First-principles data

Cd3BeS2Te2 (#160) by SG4 => elastic stiffness coefficient c44 11.85 GPa, Poisson's ratio (Voigt–Reuss–Hill average) 0.357, polycrystalline longitudinal elastic wave velocity v_l 3.787 km/s, transverse acoustic velocity v_T in polycrystalline form 1.784 km/s, Debye temperature from elastic wave velocities 201.3 K
CaRuPtSi2 (I-4m2) by SevenNet-l3i5 (machine-learned potential) => elastic stiffness coefficient c44 44.88 GPa, Poisson's ratio (Voigt–Reuss–Hill average) 0.338, polycrystalline longitudinal elastic wave velocity v_l 4.962 km/s, transverse acoustic velocity v_T in polycrystalline form 2.455 km/s, Debye temperature from elastic wave velocities 317.5 K
Zn2Cd3SSe4 (#160) by MACE-MPA-0 (machine-learned potential) => elastic stiffness coefficient c44 13.60 GPa, Poisson's ratio (Voigt–Reuss–Hill average) 0.345, polycrystalline longitudinal elastic wave velocity v_l 3.701 km/s, transverse acoustic velocity v_T in polycrystalline form 1.802 km/s, Debye temperature from elastic wave velocities 201.5 K
In3AgSb2Te2 (#115) by DFT-PBEsol => elastic stiffness coefficient c44 22.47 GPa, Poisson's ratio (Voigt–Reuss–Hill average) 0.328, polycrystalline longitudinal elastic wave velocity v_l 3.366 km/s, transverse acoustic velocity v_T in polycrystalline form 1.703 km/s, Debye temperature from elastic wave velocities 175.7 K